Simulation summary

[RPBE on r2SCAN geometries] Hf_Zr in a-Ru50Zr50, mean value over the sites sampled (remark: the same calculation in r2SCAN missed its lab check; a learned potential made the glass; only 1 site gave a value; sites were chosen for an easy hop of the host's atom): relative activation energy for vacancy hopping vs Zr (barrier difference less binding) = 0.09 eV